tetragonal As1 Co1 Cu1 (P4/nmm, #129), neutral Co on the Cu site (Co_Cu), 24-atom cell, from the pure elements by LDA (remark: doubtful: it includes the strain energy of another functional's geometry) => defect formation enthalpy ΔH_f -0.14 eV